Q: What does B3LYP-D4/C-PCM give for the first intermediate in the aqueous cleavage of the Si-Si bond of Si(SiH3)(OH)2-SiH3 (a cluster model of silicon) by F⁻ with NH4⁺ (3 further explicit waters, etchant at 1 mol/L, its parts already together, associative path; at this point: adduct)?
A: The Si-Si distance (bond to the leaving group) is 2.359 Å, the Si-F distance (new bond) is 1.817 Å and the angle between the new bond and the bond to the leaving group is 87 degrees.

Q: What does PBE0-D3(BJ) give for gaseous Si(SiMe3)F3?
A: The Si-Si distance (centre to ligand) is 2.338 Å, the Si-F distance (centre to ligand) is 1.589 Å, the intrinsic atomic orbital charge on the central Si is 1.62 e and the Bader charge on the central Si is 1.97 e.

Task: estimate the ωB97X-D3(BJ) result for the transition state of the gas-phase oxidative addition CuCp + Si2H6 → Cu(SiH3)2Cp (singlet path).
Answer: Si-Si distance (breaking bond) 2.41 Å, Si-Si Mayer bond order (breaking bond) 0.74, Cu-Si distance (shorter forming bond) 2.31 Å, Cu-Si Mayer bond order (shorter forming bond) 0.52, Cu-Si distance (longer forming bond) 2.47 Å and Cu-Si Mayer bond order (longer forming bond) 0.34

Q: What does B3LYP-D4/C-PCM give for the second intermediate in the aqueous cleavage of the Si-Si bond of SiH2(SiH3)-SiH3 (a cluster model of silicon) by HO2⁻ (keeping its O-O bond) (3 further explicit waters, etchant at 1 mol/L, associative path; at this point: with the bond broken and a new group on the center)?
A: The Si-Si distance (bond to the leaving group) is 4.521 Å, the Si-O distance (new bond) is 1.700 Å and the angle between the new bond and the bond to the leaving group is 52 degrees.

Task: estimate the B3LYP-D4/C-PCM result for the second transition state in the aqueous cleavage of the Si-Si bond of SiH3-SiH3 (a cluster model of silicon) by NH3 (3 further explicit waters, etchant at 1 mol/L, direct path with no adduct; at this point: 2 H transfers).
Answer: Si-Si distance (bond to the leaving group) 4.070 Å and magnitude of the imaginary frequency 1262 cm-1

Task: estimate the B3LYP-D4/C-PCM result for the first transition state in the aqueous cleavage of the Si-Si bond of Si(AsH2)(SiH3)(OH)-SiH3 (a cluster model of silicon with arsenic) by F⁻ (3 further explicit waters, etchant at 1 mol/L, associative path; at this point: Si-F forms).
Answer: Si-Si distance (bond to the leaving group) 2.345 Å, magnitude of the imaginary frequency 108 cm-1, Si-F distance (forming bond) 2.139 Å and angle between the forming bond and the bond to the leaving group 87 degrees

Task: estimate the B3LYP-D4/C-PCM result for the first intermediate in the aqueous cleavage of the Si-Si bond of Si(OH)3-SiH3 (a cluster model of silicon) by F⁻ with NH4⁺ (3 further explicit waters, etchant at 1 mol/L, its parts already together, associative path; at this point: adduct).
Answer: Si-Si distance (bond to the leaving group) 2.358 Å, Si-F distance (new bond) 1.791 Å and angle between the new bond and the bond to the leaving group 86 degrees

Q: What does B3LYP-D4/C-PCM give for the transition state in the aqueous cleavage of the Si-Si bond of SiH3-SiH3 (a cluster model of silicon) by two HF (3 further explicit waters, etchant at 1 mol/L, its parts already together, direct path with no adduct; at this point: Si-F forms, Si-Si breaks and 5 H transfers)?
A: The Si-Si distance (bond to the leaving group) is 3.031 Å, the magnitude of the imaginary frequency is 118 cm-1, the Si-F distance (forming bond) is 1.690 Å and the angle between the forming bond and the bond to the leaving group is 167 degrees.

Q: What does B3LYP-D4/C-PCM give for the first transition state in the aqueous oxidation of the Si-Si bond of SiH-Si across the dimer of a nine-atom cage cut from Si(100) and capped with H (a cluster model of silicon) by HO2⁻ (3 further explicit waters, etchant at 1 mol/L, multistep oxidation; at this point: Si-O forms)?
A: The Si-Si distance (bond to the leaving group) is 2.375 Å and the magnitude of the imaginary frequency is 84 cm-1.

Task: estimate the B3LYP-D4/C-PCM result for the intermediate in the aqueous cleavage of the Si-Si bond of SiH3-SiH3 (a cluster model of silicon) by HF (3 further explicit waters, etchant at 1 mol/L, associative path; at this point: adduct).
Answer: Si-Si distance (bond to the leaving group) 2.343 Å, Si-F distance (new bond) 1.923 Å and angle between the new bond and the bond to the leaving group 93 degrees

Task: estimate the B3LYP-D4/C-PCM result for the second transition state in the aqueous cleavage of the Si-Si bond of Si(OSiH3)3-SiH3 (a cluster model of silicon under its native oxide) by HF (3 further explicit waters, etchant at 1 mol/L, associative path; at this point: Si-Si breaks).
Answer: Si-Si distance (bond to the leaving group) 3.020 Å and magnitude of the imaginary frequency 141 cm-1

Task: estimate the B3LYP-D4/C-PCM result for the third transition state in the aqueous cleavage of the Si-Si bond of SiH2(OH)-Si(GeH3)3 (a cluster model of SiGe) by OH⁻ (3 further explicit waters, etchant at 1 mol/L, associative path; at this point: H transfer).
Answer: Si-Si distance (bond to the leaving group) 4.043 Å and magnitude of the imaginary frequency 1535 cm-1

Q: What does B3LYP-D4/C-PCM give for the intermediate in the aqueous cleavage of the Si-Si bond of SiH(SiH3)2-SiH3 (a cluster model of silicon) by water (3 further explicit waters, in pure water, direct path with no adduct; at this point: with the bond broken and a new group on the center)?
A: The Si-Si distance (bond to the leaving group) is 3.986 Å, the Si-O distance (new bond) is 1.682 Å and the angle between the new bond and the bond to the leaving group is 50 degrees.

Task: estimate the B3LYP-D4/C-PCM result for the first transition state in the aqueous cleavage of the Si-Si bond of Si(SiH3)2(OH)-SiH3 (a cluster model of silicon) by HF with H3O⁺ (3 further explicit waters, etchant at 1 mol/L, its parts already together, associative path; at this point: Si-F forms and 3 H transfers).
Answer: Si-Si distance (bond to the leaving group) 2.412 Å, magnitude of the imaginary frequency 515 cm-1, Si-F distance (forming bond) 2.018 Å and angle between the forming bond and the bond to the leaving group 178 degrees

Q: What does B3LYP-D4/C-PCM give for the second transition state in the aqueous cleavage of the Si-Si bond of Si(SiH3)(PH2)(OH)-SiH3 (a cluster model of silicon with phosphorus) by HF2⁻ (3 further explicit waters, etchant at 1 mol/L, associative path; at this point: Si-Si breaks and 3 H transfers)?
A: The Si-Si distance (bond to the leaving group) is 3.571 Å and the magnitude of the imaginary frequency is 72 cm-1.

Task: estimate the B3LYP-D4/C-PCM result for the first intermediate in the aqueous cleavage of the Si-Si bond of Si(SiH3)2(OH)-SiH3 (a cluster model of silicon) by F⁻ (6 further explicit waters, etchant at 1 mol/L, associative path; at this point: adduct).
Answer: Si-Si distance (bond to the leaving group) 2.477 Å, Si-F distance (new bond) 1.847 Å and angle between the new bond and the bond to the leaving group 178 degrees

Task: estimate the B3LYP-D4/C-PCM result for the third transition state in the aqueous cleavage of the Si-Si bond of SiH2(OH)-SiH(SiH3)2 (a cluster model of silicon) by HF (3 further explicit waters, etchant at 1 mol/L, associative path; at this point: 3 H transfers).
Answer: Si-Si distance (bond to the leaving group) 4.169 Å and magnitude of the imaginary frequency 745 cm-1

Q: What does B3LYP-D4/C-PCM give for the first intermediate in the aqueous cleavage of the Si-Si bond of SiH-Si at a corner of a ten-atom cage cut from silicon and capped with H, as on a (111) face (a cluster model of silicon) by F⁻ (3 further explicit waters, etchant at 1 mol/L, associative path; at this point: adduct)?
A: The Si-Si distance (bond to the leaving group) is 2.436 Å, the Si-F distance (new bond) is 2.111 Å and the angle between the new bond and the bond to the leaving group is 174 degrees.

Q: What does B3LYP-D4/C-PCM give for the fifth transition state in the aqueous oxidation of the Si-Si bond of SiF3-SiH3 (a cluster model of silicon) by HO2⁻ (3 further explicit waters, etchant at 1 mol/L, multistep oxidation; at this point: Si-O forms, Si-Si breaks, O-O breaks and H transfer)?
A: The Si-Si distance (bond to the leaving group) is 2.457 Å and the magnitude of the imaginary frequency is 419 cm-1.

Q: What does B3LYP-D4/C-PCM give for the third transition state in the aqueous cleavage of the Si-Si bond of SiH2(OH)-SiF3 (a cluster model of silicon) by HF2⁻ (3 further explicit waters, etchant at 1 mol/L, associative path; at this point: Si-F forms and H transfer)?
A: The Si-Si distance (bond to the leaving group) is 5.057 Å, the magnitude of the imaginary frequency is 206 cm-1, the Si-F distance (forming bond) is 2.237 Å and the angle between the forming bond and the bond to the leaving group is 87 degrees.

Task: estimate the B3LYP-D4/C-PCM result for the first transition state in the aqueous cleavage of the Si-Si bond of Si(SiH3)(OH)2-SiH3 (a cluster model of silicon) by water (helped by NH3) (3 further explicit waters, etchant at 1 mol/L, associative path; at this point: Si-O forms and H transfer).
Answer: Si-Si distance (bond to the leaving group) 2.354 Å, magnitude of the imaginary frequency 752 cm-1, Si-O distance (forming bond) 2.114 Å and angle between the forming bond and the bond to the leaving group 85 degrees

Task: estimate the B3LYP-D4/C-PCM result for the second intermediate in the aqueous cleavage of the Si-Si bond of Si(SiH3)(OH)F-SiH3 (a cluster model of silicon) by HF (3 further explicit waters, etchant at 1 mol/L, associative path; at this point: with the bond broken and a new group on the center).
Answer: Si-Si distance (bond to the leaving group) 4.188 Å

Task: estimate the B3LYP-D4/C-PCM result for the first transition state in the aqueous cleavage of the Si-Si bond of Si(OH)-Si under the dimer of a nine-atom cage cut from Si(100) and capped with H (a cluster model of silicon) by OH⁻ (3 further explicit waters, etchant at 1 mol/L, associative path; at this point: Si-O forms and H transfer).
Answer: Si-Si distance (bond to the leaving group) 2.353 Å, magnitude of the imaginary frequency 100 cm-1, Si-O distance (forming bond) 2.522 Å and angle between the forming bond and the bond to the leaving group 84 degrees

Task: estimate the B3LYP-D4/C-PCM result for the first transition state in the aqueous cleavage of the Si-Si bond of Si(SiH3)2(OH)-SiH3 (a cluster model of silicon) by HF2⁻ (6 further explicit waters, etchant at 1 mol/L, associative path; at this point: Si-F forms).
Answer: Si-Si distance (bond to the leaving group) 2.395 Å, magnitude of the imaginary frequency 101 cm-1, Si-F distance (forming bond) 2.207 Å and angle between the forming bond and the bond to the leaving group 179 degrees

Task: estimate the B3LYP-D4/C-PCM result for the first intermediate in the aqueous cleavage of the Si-Si bond of SiF-Si across the dimer of a nine-atom cage cut from Si(100) and capped with H (a cluster model of silicon) by HF2⁻ (3 further explicit waters, etchant at 1 mol/L, associative path; at this point: adduct).
Answer: Si-Si distance (bond to the leaving group) 2.384 Å

Task: estimate the B3LYP-D4/C-PCM result for the intermediate in the aqueous oxidation of the Si-Si bond of Si(SiH3)(OH)2-SiH3 (a cluster model of silicon) by peracetic acid with HF (3 further explicit waters, etchant at 1 mol/L, its parts already together, multistep oxidation; at this point: adduct).
Answer: Si-Si distance (bond to the leaving group) 2.371 Å

Task: estimate the B3LYP-D4/C-PCM result for the first transition state in the aqueous cleavage of the Si-Si bond of Si(OH)3-SiH3 (a cluster model of silicon) by HF2⁻ (6 further explicit waters, etchant at 1 mol/L, associative path; at this point: Si-F forms).
Answer: Si-Si distance (bond to the leaving group) 2.326 Å, magnitude of the imaginary frequency 102 cm-1, Si-F distance (forming bond) 2.357 Å and angle between the forming bond and the bond to the leaving group 71 degrees

Task: estimate the B3LYP-D4/C-PCM result for the first transition state in the aqueous oxidation of the Si-Si bond of SiH-Si at a corner of a ten-atom cage cut from silicon and capped with H, as on a (111) face (a cluster model of silicon) by HO2⁻ (3 further explicit waters, etchant at 1 mol/L, multistep oxidation; at this point: Si-O forms).
Answer: Si-Si distance (bond to the leaving group) 2.345 Å and magnitude of the imaginary frequency 71 cm-1

Task: estimate the B3LYP-D4/C-PCM result for the third transition state in the aqueous cleavage of the Si-Si bond of Si(SiH3)2(OH)-SiH3 (a cluster model of silicon) by two HF (3 further explicit waters, etchant at 1 mol/L, its parts already together, associative path; at this point: 2 H transfers).
Answer: Si-Si distance (bond to the leaving group) 4.207 Å and magnitude of the imaginary frequency 512 cm-1

Q: What does B3LYP-D4/C-PCM give for the first transition state in the aqueous cleavage of the Si-Si bond of SiH(GeH3)2-SiH3 (a cluster model of SiGe) by water (3 further explicit waters, in pure water, direct path with no adduct; at this point: Si-O forms, Si-Si breaks and H transfer)?
A: The Si-Si distance (bond to the leaving group) is 3.073 Å, the magnitude of the imaginary frequency is 118 cm-1, the Si-O distance (forming bond) is 1.714 Å and the angle between the forming bond and the bond to the leaving group is 80 degrees.

Task: estimate the B3LYP-D4/C-PCM result for the first transition state in the aqueous cleavage of the Si-Si bond of SiH(SiH3)2-SiH3 (a cluster model of silicon) by OH⁻ (3 further explicit waters, etchant at 1 mol/L, associative path; at this point: Si-O forms).
Answer: Si-Si distance (bond to the leaving group) 2.341 Å, magnitude of the imaginary frequency 88 cm-1, Si-O distance (forming bond) 2.168 Å and angle between the forming bond and the bond to the leaving group 84 degrees

Q: What does B3LYP-D4/C-PCM give for the second transition state in the aqueous oxidation of the Si-Si bond of SiHF-Si on an edge of a ten-atom cage cut from silicon and capped with H, as on a (100) face (a cluster model of silicon) by HO2⁻ (3 further explicit waters, etchant at 1 mol/L, multistep oxidation; at this point: Si-O forms, Si-Si breaks, O-O breaks and H transfer)?
A: The Si-Si distance (bond to the leaving group) is 2.522 Å and the magnitude of the imaginary frequency is 329 cm-1.